With r²SCAN, we obtain for Te on Si's site in FeSi-type RuSi in P213 a Bader charge of the Te atom in charge state +2 of 0.30 e, a Bader charge of the Te atom in charge state +1 of 0.28 e and a Bader charge of the Te atom in charge state 0 of 0.26 e.